Computed values

O-vacancy defect close to the Al2O3-on-GaAs(001) interface (GaAs termination: Ga), 0.1 Å into the amorphous Al2O3 from interface 2, the lower cation-terminated (001) face of GaAs against Al2O3, at a site bonded to 1 Al + 2 Ga; HSE (remark: one site in one model; a lower structure may be missing; this method missed its lab check; includes rebonding); mass-weighted displacement ΔQ between the charge states (+2/0): 18.9 amu^½ Å
GaN, As atom occupying a N lattice site neighboring interstitial Li, lowest formation energy configuration for each q; HSE (remark: not checked against measurements); relaxation volume (charge +1, Fermi level at the valence band top): 21.9 Å³; relaxation volume (charge +1, Fermi level at the conduction band bottom): 28.0 Å³; slope of the formation energy with tensile biaxial strain in the (001) plane (charge +1, Fermi level at the valence band top): -429 meV/%; slope of the formation energy with tensile strain under uniaxial stress along [100] (charge +1, Fermi level at the valence band top, minimum over orientations): -148 meV/%; slope of the formation energy with tensile strain under uniaxial stress along [100] (charge +1, Fermi level at the valence band top, maximum over orientations): -141 meV/%
Ru substituting for Sc at the coincidence interface of Al3Sc(111) with Ru(0001), 1 solute per 0.87 nm², 3:13 surface unit cell match, twist angle 16.1°, Ru strain 2.7% and 2.7%; GGA-PBEsol (remark: the same calculation in r2SCAN missed its lab check; an idealized interface, with no sites tried inside the Ru; the conductor would break within itself first); Rice-Wang change in the work of separation per solute atom (negative if embrittling) (solute on the Ru fracture surface): 3.55 eV
alpha-cristobalite SiO2 (101) surface carrying 4.9 × 10¹⁴ single silanols/cm², band of the skeletal bend at C bonded to Mo and O (mixed with the skeletal bend at Mo bonded to five C and O; torsion of OH bonded to Si; the 4th highest in wavenumber of 4 such; one mode per cell) at the reacting site after the step Mo(CO)6 → Mo(CO)5* + CO, simulation cell of 1.6 nm²; r2SCAN+rVV10 (remark: not checked against measurements; the product may have lower forms; less sure, as it couples to atoms that were held); infrared intensity (per cell, field normal to the surface): 4.4 km/mol